At the rev-vdW-DF2 level, WHOCl3 on W(110) (remark: some starts fell apart, so it may be short-lived) shows a shortest W-W bond length at the adsorbate/surface interface of 2.58 angstrom, a shortest Cl–W bond length between adsorbate and surface of 2.51 angstrom, a shortest H–W bond length between adsorbate and surface of 1.90 angstrom, a shortest O–W bond length between adsorbate and surface of 2.07 angstrom, a max. W-Cl bond length (adsorbate) of 2.50 angstrom and an internal W-H bond length of the adsorbate of 1.82 angstrom.